Calculated properties

Within DFT-PBEsol, perovskite SrHfO3 with 1 Zn for Hf and 2 Nb for Hf in 8 formula units (lowest arrangement found, stress-free, space group P-1) (remark: not checked against measurements) is found to have a minimum Γ-point optical phonon wavenumber (40-atom cell, without LO/TO splitting) of 63 cm-1 and a max. optical phonon freq. at Γ (40-atom cell, no NAC) of 816 cm-1.
Within DFT-PBEsol, rock-salt CaO with 1 Sr for Ca in 16 formula units (stress-free, space group Im-3m) (remark: not checked against measurements) is found to have a minimum Γ-point optical phonon wavenumber (32-atom cell, without LO/TO splitting) of 147 cm-1 and a max. optical phonon freq. at Γ (32-atom cell, no NAC) of 491 cm-1.
Within DFT-PBEsol, the perovskite polymorph of PbTiO$_{3}$ (P1 film in (111) orientation, strained -2% along both in-plane directions) (remark: not checked against measurements; functionals give different space groups) is found to have a minimum Γ-point optical phonon wavenumber (20-atom cell, without LO/TO splitting) of 51 cm-1 and a max. optical phonon freq. at Γ (20-atom cell, no NAC) of 805 cm-1.
perovskite-phase CaTiO$_{3}$ with 2 erbium substituted for titanium and 1 oxygen vacancy for every 8 formula units (lowest in energy of the arrangements tried, cell shape and volume relaxed, space group P1) was studied in DFT-PBEsol (remark: not checked against measurements), where its minimum Γ-point optical phonon wavenumber (39-atom cell, without LO/TO splitting) equals 68 cm-1 and its max. optical phonon freq. at Γ (39-atom cell, no NAC) equals 789 cm-1.
Ta-site-substituted KTaO$_{3}$ in the perovskite structure (6 Nb per 8 f.u.) (single stress-free SQS cell, Cm) was studied in DFT-PBEsol (remark: not checked against measurements; one mode may be slightly unstable), where its minimum Γ-point optical phonon wavenumber (40-atom cell, without LO/TO splitting) equals 75 cm-1 and its max. optical phonon freq. at Γ (40-atom cell, no NAC) equals 895 cm-1.
a superlattice of alternating (110) layers of perovskite BaTiO$_{3}$ and BaSnO$_{3}$ (1/1 cation-plane stacking, zero stress, P4mm symmetry) was studied in DFT-PBEsol (remark: not checked against measurements), where its minimum Γ-point optical phonon wavenumber (40-atom cell, without LO/TO splitting) equals 88 cm-1 and its max. optical phonon freq. at Γ (40-atom cell, no NAC) equals 769 cm-1.
perovskite BaZrO3 with 2 In for Zr and 1 O vacancy in 8 formula units (lowest arrangement found, stress-free, space group Pmm2) was studied in DFT-PBEsol (remark: not checked against measurements), where its minimum Γ-point optical phonon wavenumber (39-atom cell, without LO/TO splitting) equals 41 cm-1 and its max. optical phonon freq. at Γ (39-atom cell, no NAC) equals 778 cm-1.
Within DFT-PBEsol, Ba-doped rock-salt CaO (1 Ba replacing Ca in 16 formula units) (stress-free, space group Im-3m) (remark: not checked against measurements) is found to have a minimum Γ-point optical phonon wavenumber (32-atom cell, without LO/TO splitting) of 106 cm-1 and a max. optical phonon freq. at Γ (32-atom cell, no NAC) of 524 cm-1.
Sr$_{4}$Ti$_{3}$O$_{10}$:K,Ta (RP structure, 1 K_Sr and 1 Ta_Ti per 2 f.u.) (lowest in energy of the arrangements tried, cell shape and volume relaxed, space group C2) was studied in DFT-PBEsol (remark: not checked against measurements), where its minimum Γ-point optical phonon wavenumber (34-atom cell, without LO/TO splitting) equals 54 cm-1 and its max. optical phonon freq. at Γ (34-atom cell, no NAC) equals 844 cm-1.
Within DFT-PBEsol, perovskite BaZrO3 with 1 Ta for Zr and 1 N for O in 8 formula units (lowest arrangement found, stress-free, space group P4) (remark: not checked against measurements) is found to have a minimum Γ-point optical phonon wavenumber (40-atom cell, without LO/TO splitting) of 43 cm-1 and a max. optical phonon freq. at Γ (40-atom cell, no NAC) of 865 cm-1.
perovskite BaZrO3 with 1 Mg for Ba in 8 formula units (stress-free, space group Amm2) was studied in DFT-PBEsol (remark: not checked against measurements), where its minimum Γ-point optical phonon wavenumber (40-atom cell, without LO/TO splitting) equals 71 cm-1 and its max. optical phonon freq. at Γ (40-atom cell, no NAC) equals 788 cm-1.